First-principles data

Compound, Symmetry, System, Functional, Remark, Result
reaction SiF* → F* + Si* on Mo/Si-terminated tetragonal MoSi2(110), -, -, optB88-vdW//rev-vdW-DF2, not checked against measurements, "surface reaction energy ΔE, each adsorbate in its own cell 0.09 eV"
Ta, "Im3̄m, no. 229", W on Ta's site at the top of the slip by 1/2[1-11] on (110), PBEsol on r²SCAN geometries, not checked against measurements, "ΔE_seg (site adjacent to the fault plane, nearest position, negative = segregation favored) 0.212 eV; segregation energy at the lowest-energy site near the fault (negative = bound) -0.002 eV"
C on Se's site in free-standing monolayer WSSe (Janus 2H), -, -, rev-vdW-DF2, not checked against measurements, formation energy when neutral (from graphite and solid Se) 2.86 eV
reactant complex for gas-phase oxidative addition of NH₃ to Pt(CH₃)₂(CO) to give PtH(CH₃)₂(NH₂)(CO), -, singlet, ωB97X-D3(BJ), -, interatomic distance R(N-H) for the bond cleaved during the reaction 1.02 angstrom; Mayer bond order for the nitrogen–hydrogen bond that undergoes cleavage in the reaction 0.97; r(Pt–N) for the bond made in the reaction 2.20 angstrom; MBO(Pt–N) for the bond formed during the reaction 0.38; r(Pt–H) for the bond made in the reaction 2.69 angstrom; MBO(Pt–H) for the bond formed during the reaction 0.00